First-principles data

According to PET-MAD-S 1.6 (machine-learned potential), monoclinic Pb2GeSiO8 (C2/m) has a wavenumber of the lowest-lying optical phonon at the Brillouin zone centre (negative if imaginary) of 75.38 cm⁻¹. At the MACE-MPA-0 (machine-learned potential) level, hexagonal Ti3CrW2N6 (P-6) shows a wavenumber of the lowest-lying optical phonon at the Brillouin zone centre (negative if imaginary) of 74.42 cm⁻¹. According to DFT-PBE, tetragonal HfSiC2 (P-4m2) has a wavenumber of the lowest-lying optical phonon at the Brillouin zone centre (negative if imaginary) of 220.3 cm⁻¹. At the DFT-PBE level, hexagonal NbAl5 (P6322) shows a wavenumber of the lowest-lying optical phonon at the Brillouin zone centre (negative if imaginary) of 119.6 cm⁻¹. At the MACE-MPA-0 (machine-learned potential) level, orthorhombic CdHgPBr (Pmm2) (+1.5% uniaxial deformation along [010], cell otherwise fixed) shows a wavenumber of the lowest-lying optical phonon at the Brillouin zone centre (negative if imaginary) of 48.06 cm⁻¹. According to DFT-PBEsol, hexagonal AlB2 (aluminium diboride) (P6/mmm) (under biaxial strain of +1.5% in the (10-10) plane) has a wavenumber of the lowest-lying optical phonon at the Brillouin zone centre (negative if imaginary) of 267.2 cm⁻¹. At the DFT (LDA) level, cubic LiNiAl2 (Fm-3m) shows a wavenumber of the lowest-lying optical phonon at the Brillouin zone centre (negative if imaginary) of 225.2 cm⁻¹. At the DFT-PBEsol level, cubic perovskite caesium cadmium fluoride (Pm-3m) (under biaxial strain of +1% in the (001) plane) shows a wavenumber of the lowest-lying optical phonon at the Brillouin zone centre (negative if imaginary) of 74.75 cm⁻¹. At the DFT-PBEsol level, rhombohedral B2NP (R-3m) shows a wavenumber of the lowest-lying optical phonon at the Brillouin zone centre (negative if imaginary) of -659.5 cm⁻¹. According to DFT (LDA), trigonal Ag3Bi2SbS6 (P-3m1) has a wavenumber of the lowest-lying optical phonon at the Brillouin zone centre (negative if imaginary) of -36.25 cm⁻¹. At the MACE-MPA-0 (machine-learned potential) level, orthorhombic InAlN2 (Pmn21) (pressure: 6 GPa) shows a wavenumber of the lowest-lying optical phonon at the Brillouin zone centre (negative if imaginary) of 98.70 cm⁻¹. According to MACE-MPA-0 (machine-learned potential), orthorhombic Cd3HgS2Se2 (Pmm2) has a wavenumber of the lowest-lying optical phonon at the Brillouin zone centre (negative if imaginary) of 22.37 cm⁻¹. According to MACE-MPA-0 (machine-learned potential), Na2BiSbO6 (R3) has a wavenumber of the lowest-lying optical phonon at the Brillouin zone centre (negative if imaginary) of 99.09 cm⁻¹. According to PET-OMAD-S (machine-learned potential), tetragonal barium metatitanate (pressure: 8 GPa) has a wavenumber of the lowest-lying optical phonon at the Brillouin zone centre (negative if imaginary) of -38.45 cm⁻¹. According to Tersoff (force field), 2H-gallium monoarsenide has a wavenumber of the lowest-lying optical phonon at the Brillouin zone centre (negative if imaginary) of 95.74 cm⁻¹. At the rev-vdW-DF2 level, cubic ZrI4 (zirconium(IV) iodide) (P-43m) shows a wavenumber of the lowest-lying optical phonon at the Brillouin zone centre (negative if imaginary) of 37.02 cm⁻¹. At the DFT-PBE level, orthorhombic TiSiO4 (titanium orthosilicate) (Cmmm) (+1% uniaxial deformation along [001]) shows a wavenumber of the lowest-lying optical phonon at the Brillouin zone centre (negative if imaginary) of 34.17 cm⁻¹. At the vdW-DF-cx level, an atomically thin sheet of TiSe2 (titanium(IV) selenide) (under an in-plane biaxial strain of -3%) shows a wavenumber of the lowest-lying optical phonon at the Brillouin zone centre (negative if imaginary) of 131.6 cm⁻¹. According to PET-MAD-S 1.6 (machine-learned potential), tetragonal ZrTi2N3 (I4/mmm) (under biaxial strain of -1% in the (001) plane) has a wavenumber of the lowest-lying optical phonon at the Brillouin zone centre (negative if imaginary) of 161.2 cm⁻¹. According to MACE-MPA-0 (machine-learned potential), orthorhombic AlNbO4 (aluminum orthoniobate) (Pmn21) has a wavenumber of the lowest-lying optical phonon at the Brillouin zone centre (negative if imaginary) of 58.89 cm⁻¹. At the DFT-PBEsol level, Sc2AgCu (P4mm) shows a wavenumber of the lowest-lying optical phonon at the Brillouin zone centre (negative if imaginary) of 120.0 cm⁻¹. According to PET-OMat-S (machine-learned potential), HfNb3O8 (C2/m) has a wavenumber of the lowest-lying optical phonon at the Brillouin zone centre (negative if imaginary) of -182.4 cm⁻¹. At the PET-OMat-S (machine-learned potential) level, tetragonal MnFe2Ni2 (P4/mmm) shows a wavenumber of the lowest-lying optical phonon at the Brillouin zone centre (negative if imaginary) of 70.04 cm⁻¹. At the GFN1-xTB (tight binding) level, InN (indium mononitride) shows a wavenumber of the lowest-lying optical phonon at the Brillouin zone centre (negative if imaginary) of 67.84 cm⁻¹.